Calculated properties

PBEsol gives the Rh_i defect in RhSi (space group Pnma, #62) (remark: the same calculation in r2SCAN missed its lab check on diffusion in compounds; a lower path may exist) a migration barrier along the a axis of 2.03 eV, a total activation enthalpy of diffusion along [100], ΔHf + ΔHm, at stoichiometry and 300 °C of 5.13 eV, an Em along c of 2.03 eV and an activation energy for diffusion along c (formation + migration), stoichiometric crystal at 300 °C of 5.13 eV.
r2SCAN gives the W_i defect in W5Si3 (space group I4/mcm, #140) (remark: this method missed its lab check on diffusion in compounds; its lowest form is W on Si's site plus Si interstitial; a lower path may exist) an activation energy for migration within the ab plane of 2.00 eV, an activation energy for diffusion in the basal plane (formation + migration), stoichiometric crystal at 300 °C of 7.26 eV, an activation energy for basal migration, measured from the lowest-lying metastable configuration on the path of 1.82 eV, an Esp − E_unrec (⊥ c), saddle point minus unreconstructed defect of 1.27 eV, an Em along c of 2.39 eV and an activation energy for diffusion along c (formation + migration), stoichiometric crystal at 300 °C of 7.65 eV.
r2SCAN gives vacancy-assisted diffusion of substitutional boron on carbon sites in cubic diamond (C) (path: the lowest for long-range travel, charge -2) (remark: the pair may not be bound) an Em of 3.54 eV.
PBEsol on r2SCAN geometries predicts that copper diffusion by exchange with a vacancy in Ti5Si3 (space group P63/mcm, #193) (on the Ti sublattice, in a pair with one Ti vacancy) (remark: not checked against measurements; activation energies built on it missed their lab check) has a migration energy along [001] of 2.42 eV, an upper bound on the 3D migration barrier of 2.72 eV and a highest transition-state energy among the impurity hops, referenced to the ground-state impurity–vacancy complex of 1.38 eV.
optB86b-vdW on r2SCAN geometries gives ruthenium diffusion by exchange with a vacancy in TiN (space group Fm-3m, #225) (on the Ti sublattice, in a pair with one Ti vacancy) (remark: not checked against measurements; activation energies built on it missed their lab check) a migration barrier in all three dimensions of 3.64 eV and a highest transition-state energy among the impurity hops, referenced to the ground-state impurity–vacancy complex of 3.11 eV.
r2SCAN predicts that cobalt diffusion by exchange with a vacancy in AlNi (space group Pm-3m, #221) (on the Ni sublattice, in a pair with one Ni vacancy) (remark: not checked against measurements; an upper bound; activation energies built on it missed their lab check) has a migration barrier in all three dimensions of 3.18 eV and a highest transition-state energy among the impurity hops, referenced to the ground-state impurity–vacancy complex of 2.92 eV.
r2SCAN gives Ru-Al divacancy in AlRu (space group Pm-3m, #221) (remark: this method missed its lab check on diffusion in compounds; its lowest form is 2 × Ru vacancy plus Ru on Al's site; a lower path may exist; uses lower magnetic states in which it wasn't relaxed) an Em of 2.45 eV, an Ea of diffusion including the defect formation energy, stoichiometric compound at 300 °C of 6.14 eV, an Em relative to the lowest metastable minimum on the path of 2.27 eV and a saddle-point energy relative to the unreconstructed defect of 1.54 eV.
PBEsol predicts that diffusion of the Ru vacancy along the coincidence interface of RuAl(110) with Si-terminated 3C-SiC(111) (matched at 13:20 surface cells, rotated by 16.1°, SiC strained by 0.8% and -1.3%) (remark: the same calculation in r2SCAN missed its lab check; an idealized interface) has a migration barrier along [001] of 2.91 eV, a migration barrier along [1-10] of 2.91 eV, a migration barrier along the easiest direction, referenced to bulk of 0.72 eV and a migration barrier in the easiest direction minus the bulk's, plus the segregation energy of -0.20 eV.
r2SCAN gives a surface Si vacancy on Si-terminated PdSi(011) (MnP structure) (unreconstructed surface, lowest-energy termination) (remark: this method missed its lab check on pure metals' adatoms; this ideal face wouldn't be stable in equilibrium) a migration barrier across [100] of 1.24 eV and an activation energy for diffusion perpendicular to [100] (formation + migration), stoichiometric crystal at 300 °C of 1.52 eV.
PBEsol on r2SCAN geometries predicts that tantalum diffusion by exchange with a vacancy in MoSi2 (space group I4/mmm, #139) (on the Mo sublattice, in a pair with one Mo vacancy) (remark: not checked against measurements; a structure wasn't relaxed in its final electronic state; an upper bound; activation energies built on it missed their lab check) has an activation energy for migration within the (001) plane of 6.25 eV, an upper bound on the 3D migration barrier of 9.34 eV and a highest transition-state energy among the impurity hops, referenced to the ground-state impurity–vacancy complex of 5.72 eV.
HSE06 on r2SCAN geometries gives tungsten diffusion by exchange with a vacancy in ZrN (space group Fm-3m, #225) (on the Zr sublattice, in a pair with one Zr vacancy) (remark: not checked against measurements; a hybrid on so coarse a k-mesh is unreliable in a metal; activation energies built on it missed their lab check) a migration barrier in all three dimensions of 3.95 eV and a highest transition-state energy among the impurity hops, referenced to the ground-state impurity–vacancy complex of 3.95 eV.
PBEsol predicts that vacancy-assisted diffusion of substitutional ruthenium on molybdenum sites in bcc Mo (path: the lowest for long-range travel) has an Em of 1.19 eV.